Computed values

We ran rev-vdW-DF2//r²SCAN+rVV10 on SiMe3(OEt) adsorbed on α-cristobalite SiO2(101) with 2.4 OSiMe3 and 2.4 OH per nm² (coverage 0.61 per nm², intact) (remark: not checked against measurements; distant slab atoms move, so it may depend on the cell's size; one of several forms of this termination) and found that its E_ads (negative for stable adsorption) is -0.52 eV.
When HNMe2 adsorbed on chlorinated monoclinic HfO2(-111), with 2.3 terminal Cl and 6.9 bridging Cl per nm² (coverage 0.76 per nm², intact) is calculated with ωB97M-V//r²SCAN+rVV10 (remark: not checked against measurements), the E_ads (negative for stable adsorption) is -0.60 eV.
We ran HSE06-D3//r²SCAN+rVV10 on NiCp2 adsorbed on bare Si(100), with buckled dimers (p(2×2)) (coverage 0.85 per nm², intact) (remark: the same calculation in r2SCAN+rVV10 missed its lab check; partly dissociated, with a bond stretched by over 18%) and found that its E_ads (negative for stable adsorption) is -2.41 eV.
We ran r²SCAN+rVV10 on H2Se adsorbed on amorphous Al2O3 with 7.2 OH per nm² (coverage 0.90 per nm², intact) (remark: not checked against measurements; one small patch, and a learned potential made the glass; the surface is metastable, as it has a lower form) and found that its E_ads (negative for stable adsorption) is -0.58 eV.
When H2 adsorbed on Ru(0001) precovered with 1.3 cymene per nm² (1.59 nm² cell, cymene: p-cymene) is calculated with RPBE//rev-vdW-DF2 (remark: the same calculation in rev-vdW-DF2 missed its lab check on clean surfaces; an adsorbed state may be short-lived), the adsorption energy (negative values indicate binding) is -0.16 eV.